SnTi$_{6}$Sb$_{2}$, (10$\bar{1}$0)-cut slab, slab thickness of about 12 Å, indexed in the ordered cell, Ti atoms nearest the surface replaced with Hf by r2SCAN (remark: doubtful: the cells may be in different spin or electronic states, so their differences needn't come from the stated change) => net magnetization 0.2 μB per atom
Rb2RuI6 [Fm-3m], (111) surface, 6.4 Å film by r2SCAN => net magnetization 0.2 μB per atom
Zn$_{2}$Fe [I4/mmm, no. 139] by PBEsol => net magnetization 0.8 μB per atom
Ru$_{2}$MnAs (1 1 0) surface [Fm$\bar{3}$m, no. 225], 6.3 Å thick layer by LDA => net magnetization 0.8 μB per atom